Crystal & Space group & Case & Method & Result \\
\hline
Pd$_7$Hf & #225 & under an applied pressure of 3 GPa & optPBE-vdW & Poisson's ratio (Hill average) 0.347; longitudinal speed of sound in a polycrystal 4.658 km/s; transverse speed of sound in a polycrystal 2.254 km/s; elastic Debye temperature 301.6 K \\
SnHgNa$_2$S$_2$Te$_2$ & #42 & - & r2SCAN & formation energy -0.63 eV per atom \\